Simulation summary

Compound	System	Theory	Remark	Activation barrier with respect to the separately adsorbed reactants [eV]
the reaction Ru(Me-amd)2(CO)2* + H* → Ru(Me-amd)(CO)2* + HMe-amd* on Ru(10-11)	HMe-amd: N,N'-dimethylacetamidine, Me-amd: N,N'-dimethylacetamidinate	rev-vdW-DF2	this method missed its lab check; the saddle is only one stage's, and another may be higher; DFT didn't follow the whole path	1.76